Computed values

| Crystal | Space group | System | Functional | Remark | Result | experiment |
|---|---|---|---|---|---|---|
| NiAs-type BiNi | - | under uniaxial strain of +2% in the [0001] direction, other dimensions fixed | PET-OMAD-S (machine-learned potential) | - | lowest zone-center optical phonon frequency (negative if imaginary) 92.01 1/cm | - |
| ZnSnSb2 | I-42d | +0.8% uniaxial strain along [001] | PBEsol | - | avg. transverse strain εT -0.270 % | - |
| B1 HgTe | - | - | r2SCAN | - | electronic density of states near the Fermi level (within about 0.4 eV) 0.471 states/eV per atom | - |
| SnSiO4 | Pc | - | r2SCAN | - | mean atomic volume 17.2 Å³/atom | - |
| NbS₂Te₂W | - | isolated sheet | PBEsol | - | average nearest-neighbor distance ⟨dNN⟩ 2.515 Å; z_max − z_min of the atomic positions 3.379 Å; lattice parameter along the a axis 3.410 Å; b-axis lattice constant 5.918 Å; mean bond length between the Nb site and its 6 nearest neighbours 2.608 Å | - |
| BaCaO₆Zr₂ | Fm3̄m, no. 225 | - | PBE | - | mean atomic volume 14.7 Å³/atom | - |
| CTa | R3m, no. 160 | - | rev-vdW-DF2 | - | electronic density of states near the Fermi level (within about 0.2 eV) 0.348 states/eV per atom; average Fermi velocity 3.193 10⁵ m/s | - |
| AlCo | P2₁3, no. 198 | - | PBEsol | - | lattice parameter along the a axis 4.545 Å; mass density 6.080 g/cm³; average nearest-neighbor distance ⟨dNN⟩ 2.360 Å; shortest Al nearest-neighbour distance 2.360 Å; maximum first-shell Al–neighbour separation r_max 2.811 Å | AlCo (B2, Pm-3m): density = 6.14 g/cm³ (from lattice parameters) |
| Al₄S₂SeTe | P3m1, no. 156 | - | LDA | - | hole effective mass (harmonic mean over directions) 0.298 m0 | - |
| AlNTi₂ | P6₃/mmc, no. 194 | -2.4% (0001) biaxial strain, out-of-plane dimension fixed | PBE | - | electronic density of states near the Fermi level (within about 0.2 eV) 0.453 states/eV per atom; total energy per atom referenced to zero strain 19.12 meV atom⁻¹; mean in-plane normal stress in the tension-positive convention -10.20 GPa | - |
| HfGe3O8 | Immm | - | r2SCAN | - | mean atomic volume 10.2 Å³/atom | - |
| C₂Cs₂Pt | P3̄m1, no. 164 | under uniaxial strain of +4.5% in the [0001] direction, other dimensions fixed | PBEsol | doubtful | hole effective mass (harmonic mean over directions) 0.511 m0 | - |